{"formula": "titanium tin sulfide (TiSnS3)", "sg": "Pnma", "case": "(001) surface plane, slab: large", "xc": "the study of adsorption in HSE06 (starting from r²SCAN+rVV10's structures)", "ΔE_H* (HSE06) [eV]": 0.20}
{"formula": "Y2Si3O9", "sg": "P63/mcm", "xc": "DFT-r2SCAN", "ρ_calc [g/cm3]": 3.62, "decomposition energy (negative if stable) [meV per atom]": 45, "E_coh per atom [eV/atom]": 6.77}
{"formula": "Al3AsTe3", "sg": "Cm", "xc": "r²SCAN+rVV10", "average volume per atom [Å^3/atom]": 28.7}
{"formula": "palladium boride (Pd13B2)", "sg": "P-1", "case": "(-132) surface plane", "xc": "DFT-r2SCAN", "E_surf [J/m²]": 1.80}
{"formula": "ScGaO3", "sg": "P63cm", "xc": "r²SCAN+rVV10, averaged at 300 K", "direction-averaged hole mass [m_0]": 2.77}
{"formula": "Sc5Te8", "sg": "C2/m", "case": "(20-1) surface", "xc": "DFT-r2SCAN", "E_surf [J/m²]": 0.42}
{"formula": "zirconium gallium carbide (Zr4GaC2)", "sg": "Cmcm", "case": "isolated S impurity", "xc": "DFT-r2SCAN", "C-site substitutional solution enthalpy of S [eV]": -3.51, "C-site substitutional solution enthalpy of S at solute saturation [eV]": 0.31, "misfit volume of substitutional sulfur on the carbon sublattice [Å3]": 9.9}
{"formula": "AgHg2BSe4", "sg": "Pmn21", "xc": "DFT-HSE06", "calculated smallest direct gap [eV]": 1.02, "calculated Eg^SOC [eV]": 0.92}